DFT (r2SCAN) gives Ti7V2Sn2C8 (P3m1) a calculated density of 5.80 g/cm³, a signed distance to the hull of all other phases (positive above) of 51 meV per atom, an atomisation energy per atom of 6.55 eV/atom and an electronic density of states at the Fermi level N(EF) of 0.30 per eV per atom.
r2SCAN+rVV10 gives MgCl₂·2H₂O (C2/m) a calculated density of 1.99 g/cm³, a signed distance to the hull of all other phases (positive above) of -5 meV per atom and an atomisation energy per atom of 3.68 eV/atom.
DFT (r2SCAN) predicts that Ti4Al2Bi (I4/mmm) has a calculated density of 6.02 g/cm³, a signed distance to the hull of all other phases (positive above) of 23 meV per atom, an atomisation energy per atom of 4.37 eV/atom and an electronic density of states at the Fermi level N(EF) of 0.73 per eV per atom.
DFT (r2SCAN) predicts that Rh₃ErSi₂ (Cccm) has a calculated density of 9.47 g/cm³ and an electronic density of states at the Fermi level N(EF) of 0.207 per eV per atom.
DFT (r2SCAN) gives N-Nb₂O₅ a calculated density of 4.46 g/cm³, a signed distance to the hull of all other phases (positive above) of -71 meV per atom and an atomisation energy per atom of 6.75 eV/atom. Experiment gives Nb2O5 (phase not stated) a density of 4.47 g/cm³ and a cohesive energy of 6.85 eV per atom (atomization enthalpy at 298 K, from measured heats, thermochemical cycle).
r2SCAN+rVV10 predicts that HgBaTe₂ (P2₁/c) has a calculated density of 6.57 g/cm³, a signed distance to the hull of all other phases (positive above) of 57 meV per atom and an atomisation energy per atom of 3.08 eV/atom.
DFT (r2SCAN) predicts that Co₂CaSi₂ (I4/mmm) (spin polarization neglected) has a calculated density of 4.81 g/cm³, an atomisation energy per atom of 4.72 eV/atom and an electronic density of states at the Fermi level N(EF) of 0.323 per eV per atom.
DFT (r2SCAN) gives TlGaO2 (R32) a calculated density of 8.13 g/cm³, a signed distance to the hull of all other phases (positive above) of -17 meV per atom and an atomisation energy per atom of 4.22 eV/atom.